Simulation summary

[CAM-B3LYP] La2MgSiO6 (R-3), Cu-on-Mg substitution, 1 in 7 (remark: doubtful): calculated widest DOS gap near the Fermi level E_F = 6.407 eV
[r²SCAN+SOC] orthorhombic copper germanium selenide, Te-on-Se substitution (next to 2 Cu and 2 Ge), 1 in 15: density of states within about 0.4 eV of the Fermi energy = 0.159 states/eV per atom
[GGA-PBEsol] PrCsS2(11-20) (R-3m), 4.2 Å film: EA = 3.04 eV
[AM05] PtNi2F8, film, in (001) orientation,, about 8 Å thick (on the ordered crystal's own axes) (remark: not the ground state): maximum site-projected spin moment = 1.624 μB
[r²SCAN] SnPb4S3Se2 (Imm2), Ge-on-Pb substitution (site 4 of 4), 1 in 12: energy of substitution = 1.20 eV
[DFT-LDA] tetragonal scheelite BiVO4 (I41/a): calculated widest DOS gap near the Fermi level E_F = 2.073 eV, calculated ε(lowest unoccupied) − ε(highest occupied) = 2.073 eV
[GGA-PBEsol] Hf2NbCr2N5 (R3m), O substituting for N (next to 3 Hf and 3 Nb), 1 in 20: density of states within about 0.4 eV of the Fermi energy = 0.436 states/eV per atom, near-E_F spin polarization = 18.56 %, net spin magnetic moment per cell = 17.99 μB, maximum site-projected spin moment = 2.179 μB
[HSE03] Ga2InBAs4(11-20) (R3m), 5.9 Å film: calculated direct gap E_g,dir = 0.528 eV
[HSE] Hg2CdS3(100) (Imm2), 4.1 Å film: average nearest-neighbor distance = 2.461 Å, vertical distance between the film's topmost and bottommost nuclei = 2.429 Å, shortest interatomic distance = 2.460 Å
[r²SCAN] InZrSc2(100) (I-4m2), 6.5 Å film: density of states within about 0.2 eV of the Fermi energy = 1.567 states/eV per atom
[GGA-PBEsol] ordered In0.5Ga0.25Al0.25P (Amm2), S-on-P substitution (next to 2 Ga and 2 In), 1 in 24: calculated widest DOS gap near the Fermi level E_F = 0.934 eV, calculated ε(lowest unoccupied) − ε(highest occupied) = 0.000 eV [experiment: undoped In0.5Ga0.25Al0.25P (alloy, F-43m): band gap 2.25 eV (disordered alloy, at direct-indirect crossover composition)]
[r²SCAN] SnRu5Hf4(101) (P4/mmm), 9.5 Å film: average nearest-neighbor distance = 2.640 Å, vertical distance between the film's topmost and bottommost nuclei = 8.584 Å, shortest interatomic distance = 2.533 Å
[r²SCAN+D3(BJ)-ATM+SOC] ZnIrLa(11-20) (P-6m2), 6.5 Å film: calculated band gap = 0.00 eV
[GGA-PBEsol] MnFe7 (I4/mmm), (100) surface, 5.9 Å film (remark: doubtful): density of states within about 0.2 eV of the Fermi energy = 1.125 states/eV per atom, near-E_F spin polarization = -11.72 %, maximum site-projected spin moment = 2.936 μB
[r²SCAN] H2CdO2 (Cm), Ag substituting for Cd, 1 in 6: a-axis length = 6.593 Å, unit cell dimension b = 10.16 Å, cell length c = 3.397 Å, per-atom volume change ΔV/V_0 = -0.607 %
[SevenNet-0+D3(BJ) (machine-learned potential)] Na5HCl4 (C2/m): VRH shear modulus G = 15.69 GPa, Young's modulus (Voigt–Reuss–Hill average) = 39.39 GPa, Γ-point frequency of the computational cell's topmost phonon branch = 692.0 1/cm, Poisson's ratio (Hill) = 0.255, speed of sound (longitudinal, polycrystalline) = 4.786 km/s, polycrystalline shear wave velocity = 2.745 km/s
[GGA-PBEsol] AgNiPt2 (P4/mmm): a-axis length = 2.733 Å, cell length c = 7.647 Å, density = 16.18 g/cm3, average nearest-neighbor distance = 2.616 Å, shortest interatomic distance = 2.577 Å
[MACE-MPA-0 (machine-learned potential)] GaNiPdBa(11-20) (R3m), 6.4 Å film: surface formation energy = 0.77 J/m²
[HSE] MgCa4(110) (P-42_1c), 14.9 Å film: work function = 2.85 eV
[GGA-PBEsol] RhPdSe3 (R-3): lowest optical phonon frequency at Γ (imaginary shown as negative) = 100.4 1/cm
[GGA-PBEsol] IrHfCa(100) (P4/nmm), 9.0 Å film: density of states within about 0.2 eV of the Fermi energy = 0.925 states/eV per atom
[AM05] Si6C (R3m), Al substituting for C (site 1 of 2), 1 in 8: density of states within about 0.4 eV of the Fermi energy = 0.137 states/eV per atom
[HSE] LaHI2, 2D form: ionization energy = 7.07 eV
[HSE] T′-La2CuO4 (I4/mmm), Co substituting for Cu, 1 in 5 (remark: doubtful: the cells may be in different spin or electronic states, so their differences needn't come from the stated change): energy of substitution = -2.42 eV
[GGA-PBEsol] VInCsCl6(11-20) (P312), 6.5 Å film (remark: not the ground state): maximum site-projected spin moment = 2.287 μB
[r²SCAN+SOC] VHfGe(001) (P4/nmm), 14.4 Å film: density of states within about 0.2 eV of the Fermi energy = 0.906 states/eV per atom
[GGA-PBEsol] Cu2SiS3 (Cmc2_1), Bi-on-Si substitution, 1 in 6: energy of substitution = 2.15 eV
[HSE] Al5IrFe4, film, in (110) orientation,, about 8 Å thick, with Zn for the outermost Al: calculated band gap = 0.00 eV
[r²SCAN] Sc5GeSe5 (P-1): a-axis length = 5.454 Å, unit cell dimension b = 6.687 Å, cell length c = 7.695 Å
[GGA-PBEsol] VIr2Al8 (Immm), Si substituting for Al (next to 7 Al, 3 Ir and 1 V), 1 in 32: density of states within about 0.4 eV of the Fermi energy = 0.245 states/eV per atom
[HSE] GaFrS2(001) (C2/c), 10.9 Å film: ionization energy = 5.86 eV
[r²SCAN] IrRu2W (Cmcm): formation energy = -0.24 eV/atom